aluminum tungsten oxide Al2WO6 in P4_2/mnm by HSE06 → calculated electronic band gap 3.05 eV
thallium radium selenide Tl4RaSe7 in Pc by HSE06 → calculated electronic band gap 1.07 eV
GdAlWO6 in Pna21 by r2SCAN → calculated electronic band gap 3.77 eV
PtSb2Te5 in P-3m1 by HSE06 → calculated electronic band gap 0.00 eV